Computed values

| compound | space group | method | remark | DOS within ~0.2 eV of E_F [states/eV per atom] |
|---|---|---|---|---|
| Ba2ZnSn | Imm2 | r2SCAN meta-GGA | doubtful | 0.725 |
| Ba2NbO4 | I4/mmm | r2SCAN meta-GGA | - | 0.393 |